DFT results

According to r²SCAN + SOC, Sr₂Ca₂P₂O [I4/mmm] has an undoped thermopower S at 900 K with relaxation time inversely proportional to the DOS of -808 μV K⁻¹.
At the hybrid DFT (HSE06) level, the Ba 3d5/2 core level of Ba₄MnRuO₈ [Cmmm] shows a binding energy relative to the valence band maximum of 774.06 eV.